Computed values

K2PbSSe in P-1, #2 by LAK -> computed widest gap near the Fermi level 1.590 eV, computed gap between filled and empty levels 1.590 eV